[PBEsol] hcp gold(11-20), 5.7 Å thick film (remark: doubtful): density of states within about 0.2 eV of the Fermi level = 0.482 states/eV per atom
[MS-B86bl] cubic Co1 Rh1 Sn1 Zn1(110) (F-43m, cubic), 8.6 Å thick film: density of states within about 0.2 eV of the Fermi level = 0.460 states/eV per atom, spin polarisation near the Fermi level = -8.09 %, largest spin moment on one atom = 1.556 μB
[r2SCAN] tetragonal Mn1 Ru4 V5(101) (P4/mmm, tetragonal), 11.5 Å thick film: density of states within about 0.2 eV of the Fermi level = 0.777 states/eV per atom
[TM] BaGa2Ge2 (P-3m1), (10-11) surface, 10.0 Å film: density of states within about 0.2 eV of the Fermi level = 0.116 states/eV per atom
[HSE06] monoclinic Nb3 Ru5 Ti2(100) (C2/m, monoclinic), 6.5 Å thick film: density of states within about 0.2 eV of the Fermi level = 0.622 states/eV per atom
[HSE06] monoclinic In1 Y8 Zn2(110) (C2/m, monoclinic), 9.6 Å thick film: density of states within about 0.2 eV of the Fermi level = 0.897 states/eV per atom
[r2SCAN] monoclinic Ca5 Pt2(001) (C2/c, monoclinic), 7.5 Å thick film: density of states within about 0.2 eV of the Fermi level = 0.507 states/eV per atom
[r2SCAN] trigonal Al2 Cu4 Ti3(11-20) (P-3m1, trigonal), 4.2 Å thick film: density of states within about 0.2 eV of the Fermi level = 0.610 states/eV per atom, spin polarisation near the Fermi level = -2.57 %, largest spin moment on one atom = 0.962 μB
[r²SCAN+SOC] MgZn2-type ScTc2(10-10), 13.5 Å thick film: density of states within about 0.2 eV of the Fermi level = 0.899 states/eV per atom
[HSE06] MgTiAu4 (Cmmm): density of states within about 0.2 eV of the Fermi level = 0.256 states/eV per atom
[HSE06] trigonal Ga2 Ge2 La1(11-20) (P-3m1, trigonal), 6.6 Å thick film: density of states within about 0.2 eV of the Fermi level = 0.245 states/eV per atom
[optB88-vdW] tetragonal Mo4 Sc3 (I4/mmm, tetragonal): density of states within about 0.2 eV of the Fermi level = 0.967 states/eV per atom
[HSE12s] cubic Ag1 Mg1 Pt1 Zr1(110) (F-43m, cubic), 7.0 Å thick film: density of states within about 0.2 eV of the Fermi level = 0.570 states/eV per atom
[HSE06] Nb5Ru6Pt (Immm), (001) surface, 19.0 Å film: density of states within about 0.2 eV of the Fermi level = 0.481 states/eV per atom
[vdW-DF2] rhombohedral Hf1 P2 Sc1 (R-3m, rhombohedral): density of states within about 0.2 eV of the Fermi level = 0.374 states/eV per atom, mean Fermi velocity = 6.432 10⁵ m/s
[r²SCAN+rVV10] rhombohedral Co3 Fe2 Ni2(11-20) (R3m, rhombohedral), 3.7 Å thick film: density of states within about 0.2 eV of the Fermi level = 0.723 states/eV per atom, spin polarisation near the Fermi level = -56.38 %, largest spin moment on one atom = 3.217 μB